{"formula": "α-Al2O3", "sg": "R-3c", "case": "Si on Al's site next to interstitial H, net spin 0 μB at charge +2 and 1 μB at charge +1", "xc": "DD-r2SCAN + one-dimensional multiphonon theory with HSE06 coupling", "remark": "it has rearranged away from the named sites; one charge is never the lowest (negative U); the pair isn't bound at some charges; one vibration describes it poorly; from an extrapolated curve; other routes probably dominate; such values missed their lab check badly, and real capture can be far faster", "direct multiphonon capture cross-section at 300 K (electron capture at charge +2) [cm²]": 8.4e-15}
{"formula": "fluorinated monoclinic HfO2(-111), with 18.3 F per nm²", "case": "surface Hf atom (bonded to 3 O and 4 F, and to F of the adsorbate; 2.2 Å below the adsorbate-free surface's top heavy atom) beside intact adsorbed CHF3, coverage 0.76 per nm²", "xc": "HSE06 ΔSCF on r2SCAN+rVV10 geometries", "remark": "its lab check passed, but had no case like this; the surface is metastable, as it has a lower form; its calibration, in a metal, may not carry over; less sure for a transition metal in a compound", "core-level Hf 4f7/2 binding energy (from the vacuum level of the adsorbate-free surface, calibrated to one measured line) [eV]": 25.06}
{"formula": "initially clean GaAs(110) after adsorption of 8.9 Br atoms per nm²", "case": "1.35 nm² surface cell", "xc": "r2SCAN+rVV10", "remark": "a rebuilt layer, which a real surface needn't reach", "mean Bader charge before the modification (lifted surface Ga bonded to 2 Br of the added atoms) [e]": 0.68, "mean Bader charge after the modification (lifted surface Ga bonded to 2 Br of the added atoms) [e]": 1.07}
{"formula": "α-quartz SiO2", "sg": "P3221", "case": "S on O's site next to a vacancy of Si, charge 0, C1 symmetry, local vibrational mode: the highest of 2, mostly of atoms other than the defect's S, in a phonon gap", "xc": "RPBE at r2SCAN's lattice", "remark": "its lab check passed, but had no case like this; the defect's name may not fit its relaxed structure", "harmonic wavenumber [cm-1]": 927}
{"formula": "layered hexagonal (held flat) ZnO with Co on 8.33% of the cation sites", "case": "stress-free, one quasi-random Zn44Co4O48 cell", "xc": "r2SCAN+rVV10", "remark": "not checked against measurements", "lattice constant a [Å]": 3.414, "lattice constant c [Å]": 4.436}
{"formula": "Ga2O3 in the amorphous state", "case": "Ga atom (bonded to 4 O; 3.68 Å from the defect) at interstitial H (charge -1; as H on metal; nearest metals Ga at 1.6 Å, Ga at 2.0 Å, Ga at 3.1 Å, Ga at 3.6 Å and Ga at 3.6 Å)", "xc": "LAK on r2SCAN geometries", "remark": "such values missed their lab check; a learned potential made the glass; usually not the lowest form at this charge", "quadrupole coupling C_Q of ⁷¹Ga [MHz]": -17.8}
{"formula": "chlorine interstitial defect in amorphous In-Ga-Zn oxide of metal composition In:Ga:Zn = 1:1:4", "case": "charge -1, as a chloride ion, with Cl bonded to Zn at 2.45 Å, Zn at 2.49 Å, Zn at 2.65 Å, Zn at 2.76 Å", "xc": "r²SCAN", "remark": "a learned potential made the glass", "highest harmonic wavenumber of the defect's atoms, with the host held [cm-1]": 208, "Bader charge of that Cl [e]": -0.68}
{"formula": "amorphous In-Zn-O with In:Zn = 1:3", "case": "O atom (neighbours Zn at 1.98 Å (which has 4 O), Zn at 2.02 Å (4 O), In at 2.17 Å (5 O), In at 2.37 Å (6 O)), defect-free quenched configuration #6, spectral broadening 1 eV, measured ZnO peak used as the energy calibration standard", "xc": "r2SCAN with a full core hole", "remark": "not checked against measurements; a learned potential made the glass", "peak cross-section of the O K-edge absorption (1st of 3 peaks) [Mb]": 0.92, "peak cross-section of the O K-edge absorption (2nd of 3 peaks) [Mb]": 0.88, "peak cross-section of the O K-edge absorption (3rd of 3 peaks) [Mb]": 0.42}
{"formula": "Si", "sg": "Fd-3m", "case": "interstitial Zn at the Frank partial of vacancy type, Burgers vector 1/3⟨111⟩, line along ⟨110⟩, fault plane (111), core structure: 5/7 ring, with every atom fourfold, one defect per 15.4 Å of line", "xc": "HSE06 on r2SCAN geometries", "remark": "the same calculation in r2SCAN missed its lab check", "binding energy to the dislocation (positive if they attract, Fermi level at mid-gap, charge 0 at the core and +1 in the bulk) [eV]": 1.42, "binding energy to the dislocation (positive if they attract, charge +1) [eV]": 1.18, "binding energy to the dislocation (positive if they attract, charge 0) [eV]": 1.59}
{"formula": "InGaZnO4", "sg": "P2/m", "case": "fluorine interstitial defect next to gallium-site aluminum, cation-ordered cell, M = 1 μB at charge 0, M = 0 μB at charge -1", "xc": "DD-r2SCAN", "remark": "the carrier changes its orbital on the way; from an extrapolated curve; such barriers missed their lab check, and real ones can be far lower", "classical capture barrier from the configuration-coordinate curves (hole capture at charge -1) [eV]": 0.03}
{"formula": "transition state of the gas-phase abstraction Co(EtCp)2 + OH → Co(cyclo[C(CH2CH2)CHCHCHCH])(EtCp) + H2O", "case": "S = 1 pathway", "xc": "ωB97X-D3(BJ)", "magnitude of the imaginary frequency [cm-1]": 987, "total Hirshfeld charge on the first reactant's atoms [e]": 0.12, "net spin population on the first reactant's atoms": 1.38}
{"formula": "a-InGaZnO (In:Ga:Zn = 1:2:1)", "case": "In atom (with a share of the trapped electrons; neighbours O at 2.11, 2.11 and 2.24 Å; nearest metal In at 2.91 Å; 3.6 Å from the defect) at an O vacancy holding one H (charge -1; as H on metal; the missing O was bonded to 1 In and 2 Ga; nearest metals Ga at 1.9 Å, Ga at 1.9 Å, Zn at 3.0 Å, Ga at 3.1 Å and Ga at 3.2 Å)", "xc": "LAK on r2SCAN geometries", "remark": "such values missed their lab check, which had only other elements; a learned potential made the glass; it may ionize in a larger cell; metals trap two of the electrons, and in HSE06 such forms are almost never as stable as charge +1; includes a lasting rearrangement of the glass", "quadrupole coupling C_Q of ¹¹⁵In [MHz]": -343, "field-gradient asymmetry η": 0.73}
{"formula": "crystalline ScF3", "sg": "Pm-3m", "case": "etch reaction ScF3(s) + 3 CH3SH(g) → Sc(SCH3)3(g) + 3 HF(g)", "xc": "ωB97M-V//r2SCAN+rVV10", "remark": "only r2SCAN+rVV10 has a lab check's verdict", "overall reaction energy per atom removed [eV]": 6.73}
{"formula": "aqueous-phase scission of the germanium–oxygen bond in Ge(OH)F2-OGe(OH)3 (a molecular model for GeO2) by the HF2⁻ ion", "case": "3 additional explicit water molecules, 1 M etchant, associative mechanism", "xc": "PBE0-D3(BJ)/SMD//B3LYP-D4", "remark": "this method missed its lab check", "Gibbs energy of the first intermediate relative to the separated reactants (adduct, 25 °C) [kJ/mol]": -13.5, "Gibbs energy of the second transition state relative to the separated reactants (Ge-F forms and H transfer, 25 °C) [kJ/mol]": 4.6, "Gibbs energy of the second intermediate relative to the separated reactants (adduct, 25 °C) [kJ/mol]": -24.5, "Gibbs energy of the third transition state relative to the separated reactants (Ge-O breaks, 25 °C) [kJ/mol]": -5.8}
{"formula": "ZrSi2", "sg": "Cmcm", "case": "boron interstitial defect, kick-out configuration with B on the Si site, in equilibrium with 1 bar B2H6 and 1 bar H2, provided no compound precipitates", "xc": "r²SCAN", "remark": "not checked against measurements", "log10 of the solubility in B atoms per host atom (100 °C)": -26.9, "log10 of the solubility in B atoms per host atom (400 °C)": -12.7, "log10 of the solubility in B atoms per host atom (800 °C)": -6.0}
{"formula": "Al(CH3CH(CH2)CH3)2(Me-amd)/Al3Sc(111) (Al/Sc-terminated)", "case": "Me-amd: N,N'-dimethylacetamidinate", "xc": "optB88-vdW//rev-vdW-DF2", "remark": "the same calculation in rev-vdW-DF2 missed its lab check on binding energies", "harmonic free energy of adsorption at 10 Pa (200 °C) [eV]": -0.04, "harmonic free energy of adsorption at 10 Pa (300 °C) [eV]": 0.30}
{"formula": "β-Si3N4(0001) surface with 6.0 NH2 and 6.0 NH groups per nm²", "case": "etch step (*N)2(*NH)Si(NH2) + HCl(g) → (*N)2(*NH)SiCl + NH3(g) (HCl replacing NH2), 1.50 nm² surface cell", "xc": "rev-vdW-DF2//r2SCAN+rVV10", "remark": "r2SCAN+rVV10 missed its lab check on barriers; a higher saddle may lie on the way; the saddle covers only a later part of the step", "activation barrier (from the adsorbed state) [eV]": 1.77, "transition-state energy (relative to the separated reactants) [eV]": 0.82, "overall barrier (largest rise from any state to a later one, desorption included) [eV]": 1.77}
{"formula": "a-InGaZnO (In:Ga:Zn = 3:2:1)", "case": "Ga atom (bonded to 4 O; 3.71 Å from the defect) at interstitial H (charge +1; as a hydroxyl; nearest metals Zn at 2.4 Å, In at 2.6 Å, Zn at 2.8 Å, Ga at 3.2 Å and Ga at 3.4 Å)", "xc": "HSE06 on r2SCAN geometries", "remark": "such values missed their lab check; a learned potential made the glass", "quadrupole coupling C_Q of ⁷¹Ga [MHz]": 24.1}
{"formula": "TaSi2", "sg": "P6222", "case": "tantalum-site palladium", "xc": "PBEsol on r2SCAN geometries", "remark": "not checked against measurements", "solution energy (against bulk Pd and bulk Ta) [eV]": 1.81}
{"formula": "*CH3CH2I → *C2H5 + *I on Ir(111) predosed with fluorine to 11.6 atoms nm⁻²", "case": "surface cell area 1.03 nm²", "xc": "harmonic transition-state theory on optB88-vdW//rev-vdW-DF2", "remark": "the same calculation in rev-vdW-DF2 missed its lab check on clean surfaces' barriers", "log10 of the forward rate constant in s⁻¹ (200 °C)": 9.3, "log10 of the forward rate constant in s⁻¹ (300 °C)": 10.0, "log10 of the forward rate constant in s⁻¹ (400 °C)": 10.5, "log10 of the backward rate constant in s⁻¹ (300 °C, per site at unit coverages)": 1.3}
{"formula": "splitting of surface-bound Si2H6 into 2 surface-bound SiH3 fragments on ruthenium(10-15) with a pre-existing silicon coverage of 5.9 atoms per nm²", "case": "surface cell area 1.35 nm²", "xc": "rev-vdW-DF2", "remark": "this method missed its lab check on clean surfaces' barriers", "reverse activation barrier from the separately adsorbed products [eV]": 1.78, "energy of the transition state relative to the gas-phase reactant [eV]": -3.15}
{"formula": "BaF2", "sg": "Fm-3m", "case": "CaF2-type, under pure shear stress on (001) along [100]", "xc": "RPBE", "remark": "past the first instability in r2SCAN", "true shear stress (at 31.5% shear strain) [GPa]": 4.93, "true shear stress (at 35% shear strain) [GPa]": 5.07, "true shear stress (at 38.5% shear strain) [GPa]": 5.10, "true shear stress (at 42% shear strain) [GPa]": 5.00, "true shear stress (at 45.5% shear strain) [GPa]": 4.82}
{"formula": "the gas-phase ligand exchange WH3(O)Cl + BH3 → WH4(O) + BH2Cl", "xc": "PBE0-D3(BJ)//ωB97X-D3(BJ)", "remark": "not checked against measurements", "reaction enthalpy at 298 K [kJ/mol]": 93.4}
{"formula": "clean Co(0001)", "case": "ordered monolayer of the phosphonic acid C6H6F9O3P (R-PO(OH)2 → RPO3H* + ½ H2, R = 1H,1H,2H,2H-perfluorohexyl)", "xc": "rev-vdW-DF2", "remark": "not checked against measurements; a small difference, which magnifies errors", "reaction energy per added molecule (on going from 2.72 to 3.17 per nm², negative if favourable) [eV]": -3.1, "reaction energy per added molecule (on going from 3.17 to 3.81 per nm², negative if favourable) [eV]": -2.8}